r²SCAN predicts that Na2SiP2 (space group Ibam) has a bulk elastic modulus of 35 GPa.

r²SCAN predicts that Ag2ScGaS4 (space group I-4) has a bulk elastic modulus of 64 GPa.

r2SCAN+rVV10 gives C16H28N2O5 (space group P1) a bulk elastic modulus of 13 GPa.

r²SCAN gives PdAg4Au4 (space group I4/mmm) a bulk elastic modulus of 132 GPa.